Calculated properties

According to AM05, trigonal PtCuAl3 (P3m1, #156) (+1% isotropic strain within the (0001) plane) has a density of electronic states g(E) within roughly 0.2 eV on either side of the Fermi level of 0.191 states/eV per atom, an elastic strain energy of 2.653 meV per atom and a ⟨σ∥⟩ (tension positive) of 2.779 GPa. According to LDA, NiAs-type MnTe (-4.5% axial strain in the [0001] direction) (remark: doubtful) has a density of electronic states g(E) within roughly 0.2 eV on either side of the Fermi level of 0.413 states/eV per atom.